Simulation summary

Si(100)-(2×1):H (one H on each dimer atom) with 3.4 H per nm² replaced by Cl, removal of one surface atom as SiCl(g), 1.18 nm² slab cell | rev-vdW-DF2//r2SCAN+rVV10 (remark: not checked against measurements; an upper bound) | minimum removal energy over the sites sampled, any ligands coming from the surface: 5.83 eV
surface reaction SiHCH<sub>2</sub>CHCH<sub>2</sub>_ads → CH<sub>2</sub>CHCH<sub>2</sub>_ads + SiH_ads at the Ni/Si-terminated (111) surface of NiSi | harmonic transition-state theory on RPBE//rev-vdW-DF2 | lg(k<sub>rev</sub>/s⁻¹) at 300 °C, site-normalised, unit coverages: -0.1